Simulation summary

amorphous SiC:H with a hydrogen content of 42 at.% (simulation cell Si$_{40}$C$_{44}$H$_{60}$), reaction Si-C + H2O → Si-OH + H-C of one molecule with one Si-C bond, at one 1.9 Å bond picked as typical, with the attacked Si bonded to 4 C, and the leaving C to 2 H and 2 Si at angles of 106°, 108° and 109° to the bond, in the product by r2SCAN+rVV10 (remark: the glass is a bond-switching model) → QTAIM charge of the attacked Si center 2.86 e, partial charge (Bader) on the leaving C -0.66 e, net Bader charge on the reacting molecule's O -1.45 e, partial charge (Bader) on the transferred H 0.03 e
amorphous hydrogenated silicon nitride (SiN:H) with 20 atomic percent hydrogen (simulation cell Si$_{44}$N$_{62}$H$_{26}$), reaction Si-N + H2O → Si-OH + H-N of one molecule with one Si-N bond, at the saddle point of the reaction at a single typical 1.76 Å bond, target Si 4-fold coordinated by N, leaving N 3-fold by Si at 120° and 122° to the bond by r2SCAN+rVV10 (remark: the glass is a bond-switching model; the attacked bond doesn't fully break) → QTAIM charge of the attacked Si center 3.08 e, partial charge (Bader) on the leaving N -2.14 e, net Bader charge on the reacting molecule's O -1.35 e, partial charge (Bader) on the transferred H 0.54 e